First-principles data

At the PBEsol level, Ag2AlBS4 (C2) (remark: doubtful: it relaxed to a cell whose proportions differ from the given one's by over 8%) shows an average electron effective mass of 0.23 m_e. According to r²SCAN, SnSiO4 (Cc) has an average electron effective mass of 0.53 m_e. According to r2SCAN-L, the copper indium aluminum telluride Cu2InAlTe4 (I-4) has an average electron effective mass of 0.10 m_e. At the optB88-vdW level, the scandium indium gallium nitride Sc2In2GaN5 (Immm) shows an average electron effective mass of 0.14 m_e.